{"compound": "rhombohedral indium gallium zinc oxide", "space_group": "No. 160", "system": "point defect Si_Ga, modeled as ordered, q = +1 defects at 1E20/cm³, no phonon scattering by electrons or holes", "method": "PBEsol (partly with r2SCAN force constants) + T-matrix and Boltzmann transport", "remark": "the same calculation in r2SCAN missed its lab check on dopants that give free carriers; the defect's scattering is probably a little low; the real, disordered material conducts heat much less well", "average rate of phonon scattering by defects at 0.5 THz from bond-stiffness changes alone [ns⁻¹]": 0.0026}